Computed values

1. monoclinic Ni2SrF8 (#5): r2SCAN+U average volume per atom 12.8 Å3/atom